Computed values

all-amorphous HfO2-on-In2O3 stack, In atom (bonded to 7 O at 2.20 to 2.40 Å; 4.6 Å into the amorphous In2O3 from the interface) in a stack | HSE06 (remark: one small model of the interface) | q_In (IAO, ground state): 1.22 e